First-principles data

[r2SCAN+rVV10] C16H12N6O6 in P21/c: number of 2p electrons per carbon atom in filled states = 2.4, centre of gravity of the occupied C 2p states with respect to the top of the valence band = -5.84 eV, number of 1s electrons per hydrogen atom in filled states = 0.5, centre of gravity of the occupied H 1s states with respect to the top of the valence band = -7.01 eV, number of 2p electrons per oxygen atom in filled states = 4.8, centre of gravity of the occupied O 2p states with respect to the top of the valence band = -3.74 eV
[HSE06] tetragonal UNa2GeO6 in P42/m: calculated minimum vertical gap between the valence and conduction bands = 4.47 eV, bandgap calculated with spin–orbit coupling (SOC) = 4.18 eV, calculated lowest direct bandgap including spin-orbit interaction = 4.18 eV
[r2SCAN] Hf2MoB6 in P6/mmm: modulus of elasticity in shear = 216 GPa, elastic modulus = 512 GPa, Poisson's ratio = 0.18, crystallographic density D_x = 10.1 g/cm^3, bulk modulus = 268 GPa, universal anisotropic index = 0.18
[r2SCAN] tetragonal Mg6BaGe2 in P4/mmm: main component V_zz of the EFG tensor at Ba = 4.14 ×10²¹ V/m², η_Q(Ba) = 0.00, Ba quadrupolar coupling magnitude = 23.6 MHz, highest NQR transition frequency for Ba = 11.8 MHz, main component V_zz of the EFG tensor at Ge = 12.9 ×10²¹ V/m², η_Q(Ge) = 0.00
[r2SCAN+rVV10 shifted to the HSE06 gap] triclinic C14H18N2O5 in P-1: direct absorption edge (α = 1 μm⁻¹) = 3.94 eV, calculated E_onset − E_g = 0.08 eV, direct absorption edge (α = 10 μm⁻¹) = 4.11 eV, α at 589 nm (direct transitions only) = 0.00 per μm, ideal solar cell efficiency for a 0.5 μm thick absorber with direct absorption only = 0.1 %
[r2SCAN+rVV10] monoclinic TiInPSe5 in C2/m: E_f = -0.61 eV atom⁻¹
[r2SCAN] weberite-type La3TaO7 in Cmcm: hydrostatic pressure coefficient of the energy gap = -16.7 meV/GPa, calculated derivative of the band gap with respect to ln V = 2.10 eV, calculated dE_g^dir/d ln V = 2.16 eV, bulk modulus = 125 GPa
[r2SCAN] tetragonal AlZr2ScN in P4/mmm: E_f = -1.05 eV atom⁻¹